Calculated properties

## amorphous SiO2 with 4.1 OH groups/nm², C atom (in a molecule with no bond to the surface; bonded to 2 H and 2 C; one of 2 alike) of intact adsorbed BuPO3H2, coverage 0.69 per nm²
r²SCAN ΔSCF on r²SCAN+rVV10 geometries results
remark: its lab check passed, but had no case like this; one small patch, and a learned potential made the glass; the surface is metastable, as it has a lower form
C 1s XPS binding energy referred to the vacuum level of the surface before adsorption and calibrated to a single measured peak: 290.00 eV